First-principles data

We ran r2SCAN+rVV10 with HSE06 band edges on the bcc W(111)/ε-GaSe(0001) interface (remark: this method failed a lab check: a barrier's change between two metals on one substrate) and found that its Ec − EF at the interface is 0.977 eV and its EF − Ev at the interface is 0.803 eV.
When Pt(111) bonded to HfO₂(210) (polar orthorhombic hafnia type) is calculated with r2SCAN+rVV10 with HSE06 band edges, the Ec − EF at the interface is 3.47 eV. In experiments on Pt on HfO2, the Schottky barrier for electrons is 3.3 eV (film, from band gap minus valence band offset, XPS).
We ran r2SCAN with HSE06 band edges on V₃Si on Si(111) (remark: this method failed a lab check: a barrier's change on adding atoms) and found that its Ec − EF at the interface is 0.454 eV and its EF − Ev at the interface is 0.665 eV.
When R-3m Sb(01-15) on Pnma SrCaSi(001) is calculated with r2SCAN+rVV10 with HSE06 band edges (remark: this method failed a lab check: a barrier's change between two metals on one substrate), the Ec − EF at the interface is 0.456 eV and the EF − Ev at the interface is 0.385 eV.